First-principles data

According to ωB97X-D3(BJ), the gas-phase ligand exchange TaBr5 + Zn(C2H5)2 → Ta(C2H5)Br4 + Zn(C2H5)Br has an internuclear separation of the reacting Ta–Br bond in the first reactant of 2.46 Å, a MBO(Ta–Br) for the reacting bond in the first reactant of 1.15, a q_Hirshfeld(Ta) in the first reactant of 0.48 e, a reacting Zn-C bond distance in reactant 2 of 1.96 Å, a Mayer bond order in reactant 2 of the Zn–C bond involved in the reaction of 0.97 and a net atomic charge of Zn in the second reactant from Hirshfeld analysis of 0.48 e.

At the PBE0-D3(BJ) level, gaseous TaBr (remark: spin-orbit coupling is treated only roughly; a ground state's spin is unsure) shows a R(Ta-Br), central atom-ligand of 2.397 Å, an IAO charge on the central Ta of 0.29 e and a Q_Bader of the central Ta of 0.55 e.

At the PBE0-D3(BJ) level, gaseous TaBr4 shows a R(Ta-Br), central atom-ligand of 2.410 Å, an IAO charge on the central Ta of 0.98 e and a Q_Bader of the central Ta of 2.02 e.

According to ωB97X-D3(BJ), gas-phase ligand exchange between TaBr5 and Al(CH3)2Cl to form TaBr4Cl and Al(CH3)2Br has an internuclear separation of the reacting Ta–Br bond in the first reactant of 2.46 Å, a MBO(Ta–Br) for the reacting bond in the first reactant of 1.15, a q_Hirshfeld(Ta) in the first reactant of 0.48 e, a reacting Al-Cl bond distance in reactant 2 of 2.11 Å, a Mayer bond order in reactant 2 of the Al–Cl bond involved in the reaction of 1.14 and a net atomic charge of Al in the second reactant from Hirshfeld analysis of 0.58 e.

At the ωB97X-D3(BJ) level, the gas-phase proton-transfer reaction TaBr5 + HCOOH → Ta(HCOO)Br4 + HBr shows an internuclear separation of the reacting Ta–Br bond in the first reactant of 2.46 Å, a MBO(Ta–Br) for the reacting bond in the first reactant of 1.15, a q_Hirshfeld(Ta) in the first reactant of 0.48 e, a reacting H-O bond distance in reactant 2 of 0.97 Å and a Mayer bond order in reactant 2 of the H–O bond involved in the reaction of 0.95.